Be1 S4 Zn3 [I-42m] / MACE-MPA-0 (machine-learned potential) / elastic stiffness constant C44: 54.77 GPa / maximum phonon frequency at Γ (simulation cell): 474.9 cm^-1 / polycrystalline Poisson's ratio ν (Hill average): 0.284 / aggregate compressional wave velocity VP: 5.880 km/s / transverse acoustic velocity vT in polycrystalline form: 3.227 km/s / Debye temperature (elastic): 404.1 K
Ag1 Pd1 Y2 [P4/mmm] / MACE-MPA-0 (machine-learned potential) / elastic stiffness constant C44: 29.85 GPa / polycrystalline Poisson's ratio ν (Hill average): 0.315 / aggregate compressional wave velocity VP: 3.962 km/s / transverse acoustic velocity vT in polycrystalline form: 2.059 km/s / Debye temperature (elastic): 240.8 K
Al1 Cd1 S1 Sb1 [R3m] / PET-OMAD-S (machine-learned potential) / elastic stiffness constant C44: 17.54 GPa / polycrystalline Poisson's ratio ν (Hill average): 0.323 / aggregate compressional wave velocity VP: 4.202 km/s / transverse acoustic velocity vT in polycrystalline form: 2.150 km/s / Debye temperature (elastic): 239.8 K
TiW2CN2 [P3m1] / HSE06 / elastic stiffness constant C44: 223.0 GPa / polycrystalline Poisson's ratio ν (Hill average): 0.215 / aggregate compressional wave velocity VP: 7.449 km/s / transverse acoustic velocity vT in polycrystalline form: 4.490 km/s / Debye temperature (elastic): 685.7 K
Cd1 Mg1 Sb4 Si2 [I-4] / PET-OMAD-S (machine-learned potential) / elastic stiffness constant C44: 26.13 GPa / maximum phonon frequency at Γ (simulation cell): 331.4 cm^-1 / polycrystalline Poisson's ratio ν (Hill average): 0.329 / aggregate compressional wave velocity VP: 3.875 km/s / transverse acoustic velocity vT in polycrystalline form: 1.955 km/s / Debye temperature (elastic): 210.6 K
NiCuAl2 [Fm-3m] / PBEsol / elastic stiffness constant C44: 117.4 GPa / directionally averaged bare plasma frequency: 7.183 eV / ρ0λ averaged over transport directions: 9.743 10⁻¹⁶ Ω m² / polycrystalline Poisson's ratio ν (Hill average): 0.312 / aggregate compressional wave velocity VP: 6.381 km/s / transverse acoustic velocity vT in polycrystalline form: 3.336 km/s
Ca4PSbO [I4mm] / SevenNet-0 (machine-learned potential) / elastic stiffness constant C44: 20.09 GPa / polycrystalline Poisson's ratio ν (Hill average): 0.293 / aggregate compressional wave velocity VP: 4.978 km/s / transverse acoustic velocity vT in polycrystalline form: 2.692 km/s / Debye temperature (elastic): 308.8 K
Cd2 In1 La3 [P4/mmm] / PBEsol / elastic stiffness constant C44: 29.65 GPa / directionally averaged bare plasma frequency: 3.568 eV / bare in-plane plasma frequency ωp,ab: 3.476 eV / Drude plasma energy ħω_p along the c axis: 3.746 eV / ρ0λ averaged over transport directions: 15.55 10⁻¹⁶ Ω m² / in-plane ρλ product: 14.53 10⁻¹⁶ Ω m²
La1 Pt2 Zn3 [P6/mmm] / PET-MAD-S 1.6 (machine-learned potential) / elastic stiffness constant C44: 56.20 GPa / polycrystalline Poisson's ratio ν (Hill average): 0.315 / aggregate compressional wave velocity VP: 4.070 km/s / transverse acoustic velocity vT in polycrystalline form: 2.115 km/s / Debye temperature (elastic): 268.4 K
Au1 Cu1 Y10 [I4/mmm] / PET-OMat-S (machine-learned potential) / elastic stiffness constant C44: 28.60 GPa / polycrystalline Poisson's ratio ν (Hill average): 0.293 / aggregate compressional wave velocity VP: 3.520 km/s / transverse acoustic velocity vT in polycrystalline form: 1.905 km/s / Debye temperature (elastic): 205.6 K
Cd2 Si1 [Fm-3m] / PBEsol / elastic stiffness constant C44: 18.54 GPa / polycrystalline Poisson's ratio ν (Hill average): 0.373 / aggregate compressional wave velocity VP: 3.642 km/s / transverse acoustic velocity vT in polycrystalline form: 1.637 km/s / Debye temperature (elastic): 197.8 K
N2 Si1 Zn1 [R-3m] / PET-OMat-S (machine-learned potential) / elastic stiffness constant C44: 24.12 GPa / polycrystalline Poisson's ratio ν (Hill average): 0.342 / aggregate compressional wave velocity VP: 7.520 km/s / transverse acoustic velocity vT in polycrystalline form: 3.684 km/s / Debye temperature (elastic): 596.9 K
TaCu2Zn3 [P4/mmm] / PET-OMat-S (machine-learned potential) / elastic stiffness constant C44: 97.02 GPa / polycrystalline Poisson's ratio ν (Hill average): 0.320 / aggregate compressional wave velocity VP: 4.401 km/s / transverse acoustic velocity vT in polycrystalline form: 2.266 km/s / Debye temperature (elastic): 313.3 K
Mo2 Nb1 W1 [F-43m] / HSE06 / elastic stiffness constant C44: 93.55 GPa / polycrystalline Poisson's ratio ν (Hill average): 0.310 / aggregate compressional wave velocity VP: 5.940 km/s / transverse acoustic velocity vT in polycrystalline form: 3.115 km/s / Debye temperature (elastic): 411.6 K
YGaO3 [R32] / PET-MAD-S 1.6 (machine-learned potential) / elastic stiffness constant C44: 66.13 GPa / polycrystalline Poisson's ratio ν (Hill average): 0.320 / aggregate compressional wave velocity VP: 6.859 km/s / transverse acoustic velocity vT in polycrystalline form: 3.531 km/s / Debye temperature (elastic): 513.5 K
GaInSSe [R3m] / MACE-MPA-0 (machine-learned potential) (remark: doubtful: it relaxed to a cell whose proportions differ from the given one's by over 8%) / elastic stiffness constant C44: 8.10 GPa / polycrystalline Poisson's ratio ν (Hill average): 0.317 / aggregate compressional wave velocity VP: 2.917 km/s / transverse acoustic velocity vT in polycrystalline form: 1.511 km/s / Debye temperature (elastic): 175.4 K
Al3P2As [P63mc] / PET-MAD-S 1.6+D3(BJ) (machine-learned potential) / elastic stiffness constant C44: 37.18 GPa / polycrystalline Poisson's ratio ν (Hill average): 0.259 / Vickers hardness HV from an empirical formula: 6.875 GPa / aggregate compressional wave velocity VP: 6.991 km/s / transverse acoustic velocity vT in polycrystalline form: 3.987 km/s / Debye temperature (elastic): 477.8 K
Al3 Ge2 Pd1 Sr3 [P-62m] / PBEsol / elastic stiffness constant C44: 56.49 GPa / polycrystalline Poisson's ratio ν (Hill average): 0.239 / aggregate compressional wave velocity VP: 4.725 km/s / transverse acoustic velocity vT in polycrystalline form: 2.767 km/s / Debye temperature (elastic): 324.3 K
Ge1 Sc2 Te1 [R-3m] / PET-MAD-S 1.6 (machine-learned potential) / elastic stiffness constant C44: 53.15 GPa / polycrystalline Poisson's ratio ν (Hill average): 0.192 / aggregate compressional wave velocity VP: 4.959 km/s / transverse acoustic velocity vT in polycrystalline form: 3.063 km/s / Debye temperature (elastic): 352.0 K
Al1 Cu2 S4 Tl1 [I-4] / PBEsol / elastic stiffness constant C44: 38.99 GPa / maximum phonon frequency at Γ (simulation cell): 411.4 cm^-1 / polycrystalline Poisson's ratio ν (Hill average): 0.340 / aggregate compressional wave velocity VP: 4.729 km/s / transverse acoustic velocity vT in polycrystalline form: 2.331 km/s / Debye temperature (elastic): 287.9 K
Ta2Ir [I4/mcm] / PET-OMat-S (machine-learned potential) / elastic stiffness constant C44: 65.21 GPa / polycrystalline Poisson's ratio ν (Hill average): 0.363 / aggregate compressional wave velocity VP: 4.344 km/s / transverse acoustic velocity vT in polycrystalline form: 2.012 km/s / Debye temperature (elastic): 259.1 K
Hg1 S2 Te2 Zn3 [R3m] / PET-OMat-S (machine-learned potential) / elastic stiffness constant C44: 17.86 GPa / polycrystalline Poisson's ratio ν (Hill average): 0.317 / aggregate compressional wave velocity VP: 3.567 km/s / transverse acoustic velocity vT in polycrystalline form: 1.846 km/s / Debye temperature (elastic): 207.0 K
MgNbNi2 [P4/mmm] / LDA / elastic stiffness constant C44: 103.4 GPa / polycrystalline Poisson's ratio ν (Hill average): 0.308 / aggregate compressional wave velocity VP: 5.619 km/s / transverse acoustic velocity vT in polycrystalline form: 2.960 km/s / Debye temperature (elastic): 417.3 K
In1 O2 Y1 [R-3m] / SevenNet-l3i5 (machine-learned potential) / elastic stiffness constant C44: 18.62 GPa / polycrystalline Poisson's ratio ν (Hill average): 0.330 / aggregate compressional wave velocity VP: 4.729 km/s / transverse acoustic velocity vT in polycrystalline form: 2.382 km/s / Debye temperature (elastic): 308.2 K